Simulation summary

* Ba2CuO3 [Immm], -1% uniaxial strain along [001]: PET-MAD-S 1.6 (machine-learned potential) lowest optical phonon at the zone centre (negative if imaginary) 91.47 cm⁻¹